Calculated properties

Formula; Case; Functional; Remark; Result
Sn at the Ir(111)/TiN(111) coincidence interface with Ti-terminated TiN; interfacial solute density of one atom per 1.02 nm², 16:13 surface cells in coincidence at 13.9°, TiN side strained by 0.8% and 0.8%; RPBE; "not checked against measurements; an idealized interface, with no sites tried inside the TiN"; ΔE_seg for the most stable segregation site, bulk Ir substitutional reference (negative = attractive) -0.37 eV
fcc Ir Σ3(112)[1-10] symmetrical tilt grain boundary with Sn solute; substituted for the most compressed Ir atom, one solute atom per 0.72 nm² of grain boundary; r2SCAN; this method missed its lab check; dopant or impurity segregation energy, bulk Ir substitutional site as zero (negative if trapped) 0.21 eV
W at the Ir(111)/TaN(0001) coincidence interface with Ta-terminated WC-type TaN; interfacial solute density of one atom per 1.02 nm², 16:13 surface cells in coincidence at 13.9°, TaN side strained by 2.7% and 2.7%; PBEsol; "not checked against measurements; an idealized interface, with no sites tried inside the TaN"; ΔE_seg for the most stable segregation site, bulk Ir substitutional reference (negative = attractive) 0.13 eV
Ti-segregated Ir(111)/wz-AlN(000-1) coincidence interface, N-terminated; solute occupying the most compressed Ir site, one per 0.77 nm², surface cells matched 4:3, rotated by 30°, AlN strained 1% and 1%; r2SCAN; "not checked against measurements; an idealized interface, with no sites tried inside the AlN"; dopant or impurity segregation energy, bulk Ir substitutional site as zero (negative if trapped) 0.23 eV